crystal & system & functional & remark & log10 k$_f$(200 °C) in s⁻¹ & log10 k$_f$(300 °C) in s⁻¹ & log10 k$_f$(400 °C) in s⁻¹ \\
\hline
decomposition of adsorbed Rh(cyclo[C(CHCH$_3$)CHCHCHCH])(1,3-cyclohexadiene) to adsorbed Rh(1,3-cyclohexadiene) and adsorbed cyclo[C(CHCH$_3$)CHCHCHCH] on the (100) surface of rhodium & chd: 1,3-cyclohexadiene & harmonic transition-state theory on RPBE//rev-vdW-DF2 & a bond is so stretched that an adsorbate may be little more than its pieces; an adsorbate's ring lies on the surface, and has nearly left its metal; the barrier may be far too high, as the path may not begin at the reactant's lowest pose; the path may not begin at the reactant's pose; DFT didn't follow the whole path & 8.4 & 9.2 & 9.7 \\